DFT results

| compound | space group | case | functional | result |
|---|---|---|---|---|
| WMo3S3Se5 | Pm | Te_Se defect (site 4 of 5), 1 in 10 | r2SCAN+D3(BJ) | lattice parameter a 5.648 Å; unit-cell edge length b 3.265 Å; unit cell dimension c 12.98 Å; ⟨d⟩ from the doped site to its 3 NNs 2.694 Å; volumetric strain based on volume per atom 1.914 % |
| PbPo | Fm-3m | neutral Pb_Po defect, 32-atom cell | DFT-LDA | theoretical gap between the highest occupied and lowest unoccupied levels 0.000 eV |
| CaCuSb | P63/mmc | Bi substituting for Ca, 1 in 8 | mBEEF | N(E) within ~0.4 eV of EF 0.230 states/eV per atom |
| BaSrMnO4 | I4mm | - | SCAN+rVV10 | maximum site-projected spin moment 2.645 Bohr magnetons |